| formula | system | method | remark | result |
|---|---|---|---|---|
| clean W(110) | reaction Mo(NtBu)2(NMe2)2 → Mo(NtBu)(NMe2)2* + NtBu* (Mo(NtBu)2(NMe2)2 = bis(tert-butylimido)bis(dimethylamido)molybdenum) at a full inhibitor layer of butanethiol (bound by BuSH → C4H9S* + ½ H2; 6.1 per nm²), 1.48 nm² of surface per supercell | optB88-vdW//r²SCAN+rVV10 | not checked against measurements; a surface atom is drawn up, over an unknown barrier; the top may be a constrained point on the way into the layer | transition-state level, with the zero of energy at the separated reactants 8.65 eV; E_TS(inhibited) − E_TS(uninhibited), each at its best site 13.14 eV |
| bare Rh(111) | reaction Hf(NMe2)4 → Hf(NMe2)3* + NMe2* (Hf(NMe2)4 = tetrakis(dimethylamido)hafnium) at a full inhibitor layer of butanethiol (bound by BuSH → C4H9S* + ½ H2; 7.0 per nm²), 0.99 nm² cell, gas at 10 Pa | transition-state theory on rev-vdW-DF2//r²SCAN+rVV10 | not checked against measurements; a structure isn't fully relaxed; a surface atom is drawn up, over an unknown barrier; from a constrained structure, not a true saddle; its electronic state is in doubt; r2SCAN+rVV10's magnetism here may be an artefact; the final products' energy is unknown; the top may be a constrained point on the way into the layer; with estimated vibrations | log10 of the net rate per site in s⁻¹ at 150 °C, ignoring competing reactions -63.9; log10 of the net rate per site in s⁻¹ at 250 °C, ignoring competing reactions -53.0; log10 of the net rate per site in s⁻¹ at 350 °C, ignoring competing reactions -45.5 |
| a-Si3N4 surface bearing 4.3 NH2 groups and 4.3 NH groups per nm² | reaction C9H22NO3Si* → C9H20O3Si + NH2* at a full inhibitor layer of (3-aminopropyl)triethoxysilane (bound by APTES → SiC9H22NO3* + H*; 1.7 per nm²), 1.16 nm² of surface per supercell | transition-state theory on optB88-vdW//r²SCAN+rVV10 | r2SCAN+rVV10 missed its lab check on layers' densities and losses; its edge-sharing tetrahedra may be unusually reactive; one patch of a glass that a learned potential made; the slab has a lower form | log10 of the net rate per site in s⁻¹ at 150 °C, ignoring competing reactions -19.4; log10 of the net rate per site in s⁻¹ at 250 °C, ignoring competing reactions -13.3; log10 of the net rate per site in s⁻¹ at 350 °C, ignoring competing reactions -9.2; log10 of the net rate per site in s⁻¹ at 450 °C, ignoring competing reactions -6.2 |
| hydroxylated rutile SnO2(110), with 4.7 terminal OH and 4.7 bridging OH per nm² | reaction O-H* + MoOCl4 → O-MoOCl3* + HCl, 1.29 nm² of surface per supercell | r²SCAN+rVV10 | this method missed its lab check on barriers; a higher saddle may lie on the way; a lower path may exist; other bonds change too; sensitive to the slab's thickness; the products lie above the transition state; the saddle covers only an earlier part of the step; the saddle covers only part of the step; the saddle may be that of another motion | highest barrier measured from an on-path minimum 0.27 eV |
| amorphous SiO2 with 4.1 OH per nm² | reaction [C7H5O2]* + Ru(tmm)(CO)3 → [C7H5O2]Ru(tmm)(CO)2* + CO (Ru(tmm)(CO)3 = tricarbonyl(trimethylenemethane)ruthenium) at a full inhibitor layer of benzoic acid (bound by PhCOOH + OH* → C7H5O2* + H2O; 3.4 per nm²), less one molecule per cell,, 1.45 nm² cell | HSE06-D3(BJ)//r²SCAN+rVV10 | not checked against measurements; an unconfirmed saddle; one patch of a glass that a learned potential made; the slab has a lower form | transition-state level, with the zero of energy at the separated reactants 0.98 eV; reaction barrier from the adsorbed state 1.85 eV |
| TiN(111) capped with a complete NH layer in place of the next N layer | MoF6 adsorbed, 0.93 nm² surface unit cell, gas-phase pressure of 10 Pa | transition-state theory on rev-vdW-DF2//r²SCAN+rVV10 | not checked against measurements; crowded by its periodic images; the adsorbed molecule is an ion | log10 of the equilibrium fractional coverage of the molecular (non-dissociated) precursor state at 250 °C, ignoring its reactions 0.0 |
| model of the native oxide film on cobalt, wurtzite CoO(0001) with bridging OH at a surface density of 5.7 nm⁻² | reaction O-H* + Mo(NtBu)2(NMe2)2 → O-Mo(NtBu)(NHtBu)(NMe2)2* (Mo(NtBu)2(NMe2)2 = bis(tert-butylimido)bis(dimethylamido)molybdenum), 1.40 nm² of surface per supercell | r²SCAN+rVV10 | - | q_B(reacting H, TS) from Bader charge analysis 0.54 e; q_B(reacting Mo, TS) from Bader charge analysis 2.40 e; q_B(reacting N, TS) from Bader charge analysis -1.18 e |
| bare Cu(100) | reaction Hf(NMe2)4 → Hf(NMe2)3* + NMe2* (Hf(NMe2)4 = tetrakis(dimethylamido)hafnium) at a full inhibitor layer of aniline (bound by aniline → C6H6N* + ½ H2; 3.9 per nm²), less one molecule per cell,, 1.01 nm² cell | r²SCAN+rVV10 | not checked against measurements | transition-state level, with the zero of energy at the separated reactants 0.43 eV; reaction barrier from the adsorbed state 1.51 eV; ΔE, separated reactants → adsorbed products 0.10 eV |
| a-Al2O3/O-Mo(PhEt)(PhEt·H)* with 7.2 OH nm⁻², formed via O-H* + Mo(PhEt)2 → O-Mo(PhEt)(PhEt·H)* | reaction Mo(PhEt)(PhEt·H)* + H2 → Mo(PhEt·H)(H2)* + PhEt, 2.22 nm² of surface per supercell | ωB97M-V//r²SCAN+rVV10 | not checked against measurements; a lower path may exist; one patch of a glass that a learned potential made; the slab has a lower form | reaction barrier from the adsorbed state 1.26 eV; transition-state level, with the zero of energy at the separated reactants 1.19 eV |
| clean Ru(0001) | reaction Ru(acac)3 → Ru(acac)2* + acac* (Ru(acac)3 = tris(acetylacetonato)ruthenium) at a full inhibitor layer of aniline (bound by aniline → C6H6N* + ½ H2; 1.9 per nm²), less one molecule per cell,, 1.57 nm² surface unit cell, gas-phase pressure of 10 Pa | transition-state theory on r²SCAN+rVV10 | not checked against measurements; the product can fall back, so it assumes a further step that takes 1 s; with estimated vibrations | log10 of the net rate per site in s⁻¹ at 150 °C, ignoring competing reactions -7.9; log10 of the net rate per site in s⁻¹ at 250 °C, ignoring competing reactions -6.0; log10 of the net rate per site in s⁻¹ at 350 °C, ignoring competing reactions -4.8 |
| amorphous WO3 with 4.1 OH per nm² (a model of tungsten's native oxide) | reaction Ru(EtCp)(dmpd) → C14H19Ru* + H* (by C-H scission; Ru(EtCp)(dmpd) = (2,4-dimethylpentadienyl)(ethylcyclopentadienyl)ruthenium), 1.46 nm² cell, gas at 10 Pa | transition-state theory on optB88-vdW//r²SCAN+rVV10 | r2SCAN+rVV10 missed its lab check on sticking probabilities; a by-product's leaving isn't counted; an upper limit; from a constrained structure, not a true saddle; its electronic state is in doubt; one patch of a glass that a learned potential made; the product can fall back, so it assumes a further step that takes 1 s; with estimated vibrations | log10 of the net rate per site in s⁻¹ at 150 °C, ignoring competing reactions -14.6; log10 of the net rate per site in s⁻¹ at 250 °C, ignoring competing reactions -14.6; log10 of the net rate per site in s⁻¹ at 350 °C, ignoring competing reactions -14.6; log10 of the net rate per site in s⁻¹ at 450 °C, ignoring competing reactions -14.6 |
| Si(100)-2×1 fully covered by H–Si–Si–NH2 dimers with the same orientation along the row | reaction Si-H* + MoOCl4 → Si-(MoOCl4·H)*, 1.18 nm² surface unit cell, gas-phase pressure of 10 Pa | transition-state theory on optB88-vdW//r²SCAN+rVV10 | r2SCAN+rVV10 missed its lab check on sticking probabilities; an electron probably moves on adsorption; the product can fall back, so it assumes a further step that takes 1 s; with estimated vibrations | log10 of the net rate per site in s⁻¹ at 150 °C, ignoring competing reactions -7.1; log10 of the net rate per site in s⁻¹ at 250 °C, ignoring competing reactions -6.2; log10 of the net rate per site in s⁻¹ at 350 °C, ignoring competing reactions -7.0; log10 of the net rate per site in s⁻¹ at 450 °C, ignoring competing reactions -8.1 |
| clean Pt(111) | reaction Hf(NMe2)4 → Hf(NMe2)3* + NMe2* (Hf(NMe2)4 = tetrakis(dimethylamido)hafnium) at a full inhibitor layer of pyridine (bound by pyridine → C5H4N* + ½ H2; 4.2 per nm²), less one molecule per cell,, 1.67 nm² of surface per supercell | optB88-vdW//r²SCAN+rVV10 | not checked against measurements | ΔE, separated reactants → adsorbed products 0.97 eV |
| model native oxide of Mo: a-MoO3, 4.1 OH nm⁻² | reaction O-[C4H12NSi]* + Ru(EtCp)2 → O-Ru(EtCp)* + [C4H12NSi]EtCp (Ru(EtCp)2 = bis(ethylcyclopentadienyl)ruthenium) at a full inhibitor layer of bis(dimethylamino)dimethylsilane (bound by SiMe2(NMe2)2 + H* → SiC4H12N* + C2H7N; 2.0 per nm²), 1.46 nm² of surface per supercell | optB88-vdW//r²SCAN+rVV10 | not checked against measurements; a structure isn't fully relaxed; from a constrained structure, not a true saddle; one patch of a glass that a learned potential made | transition-state level, with the zero of energy at the separated reactants 1.91 eV; reaction barrier from the adsorbed state 2.91 eV |
| clean Mo(110) | reaction [C2H5S]* + Mo(CO)6 → [C2H5S]Mo(CO)5* + CO at a full inhibitor layer of diethyl sulfide (bound by Et2S → C2H5S* + C2H5*; 2.6 per nm²), 1.54 nm² surface unit cell, gas-phase pressure of 10 Pa | transition-state theory on r²SCAN+rVV10 | not checked against measurements; with estimated vibrations | Arrhenius activation energy of the gaseous product's desorption step, 250 °C 1.11 eV; log10(A_des / s⁻¹) for the gaseous product at 250 °C 19.0; log10(k_des/s⁻¹) of the gaseous product at 250 °C 8.3 |
| bare noncrystalline HfO2 | tetrakis(dimethylamido)hafnium adsorbed on a full inhibitor layer of aniline (bound by aniline → C6H6N* + H*; 1.7 per nm²), 1.19 nm² surface unit cell, gas-phase pressure of 10 Pa | transition-state theory on HSE06-D3(BJ)//r²SCAN+rVV10 | not checked against measurements; one patch of a glass that a learned potential made; with estimated vibrations | log10 of the equilibrium fractional coverage of the molecular (non-dissociated) precursor state at 250 °C, ignoring its reactions -1.8 |
| clean Co(0001) | reaction Ru(EtCp)2 → Ru(EtCp)* + EtCp* (Ru(EtCp)2 = bis(ethylcyclopentadienyl)ruthenium) at a full inhibitor layer of bis(dimethylamino)dimethylsilane (bound by SiMe2(NMe2)2 → SiC6H17N2* + ½ H2; 0.7 per nm²), 1.47 nm² of surface per supercell | r²SCAN+rVV10 | not checked against measurements; from a constrained structure, not a true saddle; the inhibitors move aside, over an unknown barrier | reaction barrier from the adsorbed state 0.51 eV |
| Cu2O(100) with 5.6 bridging OH per nm² (a model of copper's native oxide), carrying the product of Ru(C6H6)(chd) → C12H13Ru* + H* (by C-H scission, and then H2O leaves to the gas, taking the surface's OH with it) | H2 adsorbed, 1.43 nm² of surface per supercell | transition-state theory on HSE06-D3(BJ)//r²SCAN+rVV10 | not checked against measurements; the precursor's own reaction is doubtful | log10 of the rate coefficient for molecular desorption in s⁻¹ at 150 °C 12.8; log10 of the rate coefficient for molecular desorption in s⁻¹ at 250 °C 12.9; log10 of the rate coefficient for molecular desorption in s⁻¹ at 350 °C 12.9; log10 of the rate coefficient for molecular desorption in s⁻¹ at 450 °C 12.9 |
| hydroxylated ZrO2(-111) in the monoclinic phase, with 4.5 bridging OH/nm² | reaction O-H* + Ru(EtCp)(dmpd) → O-Ru(dmpd)* + EtCpH (Ru(EtCp)(dmpd) = (2,4-dimethylpentadienyl)(ethylcyclopentadienyl)ruthenium), 1.33 nm² surface unit cell, gas-phase pressure of 10 Pa | transition-state theory on r²SCAN+rVV10 | this method missed its lab check on sticking probabilities; crowded by its periodic images | log10 of the net rate per site in s⁻¹ at 150 °C, ignoring competing reactions -15.0; log10 of the net rate per site in s⁻¹ at 250 °C, ignoring competing reactions -11.2; log10 of the net rate per site in s⁻¹ at 350 °C, ignoring competing reactions -8.6; log10 of the net rate per site in s⁻¹ at 450 °C, ignoring competing reactions -6.8 |
| (0001)-oriented hexagonal La2O3 with a hydroxyl-terminated surface carrying 10.0 OH sites per nm² | reaction [C4H9S]* + Ru(EtCp)2 → EtCp* + [C4H9S]Ru(EtCp) (Ru(EtCp)2 = bis(ethylcyclopentadienyl)ruthenium) at a full inhibitor layer of butanethiol (bound by BuSH + OH* → C4H9S* + H2O; 5.8 per nm²), 1.20 nm² surface unit cell, gas-phase pressure of 10 Pa | transition-state theory on rev-vdW-DF2//r²SCAN+rVV10 | not checked against measurements; from a constrained structure, not a true saddle; the slab has a lower form; the surface has many forms, and lower ones may exist; with estimated vibrations | log10 γ (γ = reaction probability per collision) at 250 °C -105.8 |